Computed values

| formula | space group | case | functional | remark | result | experiment |
|---|---|---|---|---|---|---|
| tetragonal ordered Mo<sub>0.5</sub>W<sub>0.5</sub>O<sub>3</sub> | P4mm | - | r2SCAN meta-GGA | doubtful | mean electron effective mass 0.26 electron masses | - |
| c-BN | - | Ga on the B site (Ga<sub>B</sub>), 1 in 27 | GW (G0W0@r2SCAN) | - | calculated widest gap near the Fermi level 5.894 eV; calculated gap between filled and empty levels 5.894 eV | undoped BN (zincblende, F-43m): band gap 6.4 eV (300 K, indirect) |